Simulation summary

Ti3VS8 in Immm was studied in HSE06 (remark: doubtful: it includes the strain energy of another functional's geometry), where its formation energy from the elements equals -1.2 eV per atom. RuCuO4 in P21/c was studied in PBEsol+DMFT, where its largest long-lived d-shell local moment in the paramagnetic state equals 0.474 μB, its maximum short-time (τ = 0) d-shell moment equals 1.774 μB and its quasiparticle mass renormalisation equals 1.461. Experimentally, ZnS (F-43m) has a bulk modulus of 77.1 GPa (cubic). zinc-blende ZnS in F-43m was studied in PBEsol, where its bulk modulus B0 equals 79 GPa. Within HSE06, Pt substituting for Ni in Ti4Ni2O in Fd-3m (1 in 8) (remark: doubtful: it includes the strain energy of another functional's geometry) is found to have a ΔE_sub of -1.1 eV. A neutral Pd-site vacancy in La2PdAs in Cmcm (supercell size: 32 atoms) was studied in r2SCAN, where its D(E) averaged from about 0.4 eV below to about 0.4 eV above EF equals 0.604 states/eV per atom. Within r2SCAN+rVV10, Sc4SiTe3 in I4/mmm is found to have a D(E) averaged from about 0.4 eV below to about 0.4 eV above EF of 0.448 states/eV per atom. A neutral B interstitial in Mo2RhPt in P4/mmm (32-atom cell) was studied in r2SCAN+rVV10+SOC, where its D(E) averaged from about 0.4 eV below to about 0.4 eV above EF equals 0.679 states/eV per atom. Ag2CdSiTe4(100) in I-42m (thickness t = 12.5 Å) was studied in r2SCAN, where its IP equals 5.6 eV.